First-principles data

crystal & symmetry & case & theory & remark & result \\
\hline
Ag2 Ni1 W3 & P4/mmm & lattice fixed to that of W$_3$Ir$_2$Ni & DFT (r2SCAN) & - & mean distance to the nearest neighbour 2.640 Å; mean distance from the Ag site to its 12 nearest neighbours 2.788 Å \\
Bi2 O7 Ta2 & Fd$\bar{3}$m & - & TPSS & doubtful: it includes the strain energy of another functional's geometry & formation energy -2.0 eV per atom \\